DFT results

DFT (r2SCAN) predicts that Na3PdCr2Se6 (C2/m) has a field gradient Vzz (Cr) of 1.75 ×10²¹ V/m², a field gradient's asymmetry (Cr) of 0.61, a quadrupole coupling size (Cr) of 6.36 MHz and a highest NQR line (Cr) of 3.37 MHz.

DFT (r2SCAN) predicts that thallium(III) fluoride (Im-3, #204) has a field gradient Vzz (Tl) of -0.197 ×10²¹ V/m², a field gradient's asymmetry (Tl) of 0.00, a field gradient Vzz (F) of 15.4 ×10²¹ V/m² and a field gradient's asymmetry (F) of 0.23.

DFT (r2SCAN) gives Sr2MgN2 (Ibam, #72) a field gradient Vzz (Sr) of -12.2 ×10²¹ V/m², a field gradient's asymmetry (Sr) of 0.38, a quadrupole coupling size (Sr) of 89.6 MHz, a highest NQR line (Sr) of 14.8 MHz, a field gradient Vzz (Mg) of 1.21 ×10²¹ V/m² and a field gradient's asymmetry (Mg) of 0.77.

DFT (r2SCAN) gives Pd6Te (R-3m, #166) a field gradient Vzz (Te) of 0.54 ×10²¹ V/m² and a field gradient's asymmetry (Te) of 0.00.

DFT (r2SCAN) gives Hf3TiIn (Cmcm) a field gradient Vzz (Ti) of -1.30 ×10²¹ V/m², a field gradient's asymmetry (Ti) of 0.93, a quadrupole coupling size (Ti) of 7.76 MHz, a highest NQR line (Ti) of 1.51 MHz, a field gradient Vzz (In) of 6.88 ×10²¹ V/m² and a field gradient's asymmetry (In) of 0.60.

r2SCAN+rVV10 predicts that Cu2FeGeTe4 (I-42m, #121) has a field gradient Vzz (Cu) of -0.70 ×10²¹ V/m², a field gradient's asymmetry (Cu) of 0.07, a quadrupole coupling size (Cu) of 3.72 MHz, a highest NQR line (Cu) of 1.86 MHz, a field gradient Vzz (Fe) of -10.6 ×10²¹ V/m² and a field gradient's asymmetry (Fe) of 0.04.

r2SCAN+rVV10 gives Tl2YGaI6 (R3, #146) a field gradient Vzz (Y) of 0.34 ×10²¹ V/m², a field gradient's asymmetry (Y) of 0.00, a field gradient Vzz (Ga) of 0.57 ×10²¹ V/m², a field gradient's asymmetry (Ga) of 0.00, a quadrupole coupling size (Ga) of 2.37 MHz and a highest NQR line (Ga) of 1.18 MHz.

r2SCAN+rVV10 predicts that C16H12Ca3N2O16 (P-1, #2) has a field gradient Vzz (N) of -9.08 ×10²¹ V/m², a field gradient's asymmetry (N) of 0.30, a quadrupole coupling size (N) of 4.49 MHz and a highest NQR line (N) of 3.70 MHz.

DFT (r2SCAN) gives BaPtIn4 (Cmcm, #63) a field gradient Vzz (Ba) of 7.17 ×10²¹ V/m², a field gradient's asymmetry (Ba) of 0.33, a quadrupole coupling size (Ba) of 40.9 MHz and a highest NQR line (Ba) of 20.8 MHz.

DFT (r2SCAN) predicts that FeNi14P (P4/mmm, #123) has a field gradient Vzz (Fe) of -0.94 ×10²¹ V/m², a field gradient's asymmetry (Fe) of 0.00, a field gradient Vzz (P) of -0.71 ×10²¹ V/m² and a field gradient's asymmetry (P) of 0.00.

DFT (r2SCAN) predicts that VCr2Ge (Ama2, #40) has a field gradient Vzz (V) of -0.63 ×10²¹ V/m², a field gradient's asymmetry (V) of 0.84, a quadrupole coupling size (V) of 0.792 MHz, a highest NQR line (V) of 0.157 MHz, a field gradient Vzz (Ge) of 1.57 ×10²¹ V/m² and a field gradient's asymmetry (Ge) of 0.28.

DFT (r2SCAN) gives CaRhPtGe2 (I-4m2, #119) a field gradient Vzz (Ca) of -1.08 ×10²¹ V/m², a field gradient's asymmetry (Ca) of 0.00, a quadrupole coupling size (Ca) of 1.07 MHz, a highest NQR line (Ca) of 0.228 MHz, a field gradient Vzz (Rh) of -2.80 ×10²¹ V/m² and a field gradient's asymmetry (Rh) of 0.00.

DFT (r2SCAN) gives LaRuSn3 (I4mm) a field gradient Vzz (La) of 0.43 ×10²¹ V/m², a field gradient's asymmetry (La) of 0.00, a quadrupole coupling size (La) of 2.15 MHz, a highest NQR line (La) of 0.460 MHz, a field gradient Vzz (Ru) of -1.14 ×10²¹ V/m² and a field gradient's asymmetry (Ru) of 0.00.

r2SCAN+rVV10 gives SrCaPtAl (R3m) a field gradient Vzz (Sr) of -1.72 ×10²¹ V/m², a field gradient's asymmetry (Sr) of 0.00, a quadrupole coupling size (Sr) of 12.7 MHz, a highest NQR line (Sr) of 2.11 MHz, a field gradient Vzz (Ca) of 0.44 ×10²¹ V/m² and a field gradient's asymmetry (Ca) of 0.00.

DFT (r2SCAN) predicts that AuSc4TeSe2 (P2/m, #10) has a field gradient Vzz (Te) of 4.60 ×10²¹ V/m² and a field gradient's asymmetry (Te) of 0.41.

DFT (r2SCAN) gives Au4In2SnSb (Fmmm) a field gradient Vzz (Sb) of 2.66 ×10²¹ V/m², a field gradient's asymmetry (Sb) of 0.67, a quadrupole coupling size (Sb) of 34.9 MHz and a highest NQR line (Sb) of 9.76 MHz.